Crystal; Symmetry; Theory; Result
Pr3Tm2Ru2; C2/c; r2SCAN meta-GGA; mean atomic volume 27.3 A^3/atom
Cu₄O₅ (100) surface; P4̄m2, No. 115; DFT (PBEsol); workfunction 4.69 eV
Ba3TiO5; P4/ncc; r2SCAN meta-GGA; mean atomic volume 17.9 A^3/atom
Hf₂CeO₆; Pbcn, No. 60; PBE0; formation energy per atom -3.56 eV per atom